Computed values

Calculations on N at the S position (N_S) in Ag2BeGeS4 in I-4 with DD-RSH-CAM yield an acceptor ionization energy (0/1-) of 0.81 eV and an E_CBM - E(0/1-) of 2.34 eV. With HSE06, we obtain for F at the O position (F_O) in Bi3(TeO6)(BO3) in P63 (6c site (0.21, 0.75, 0.34)) an E(1+/1-) - E_VBM of 2.59 eV and an E_CBM - E(1+/1-) of 1.44 eV. Calculations on an interstitial Ti atom (Ti_i) in AlN (aluminium nitride) with HSE06 yield an E(1+/0) - E_VBM of 4.69 eV and a donor ionization energy (1+/0) of 0.91 eV. With r2SCAN+rVV10 with HSE06 band edges, we obtain for Si at the Ga position (Si_Ga) in chalcopyrite copper gallium ditelluride in I-42d (remark: further charges may be stable) an E(1+/1-) - E_VBM of 1.04 eV and an E_CBM - E(1+/1-) of 0.36 eV.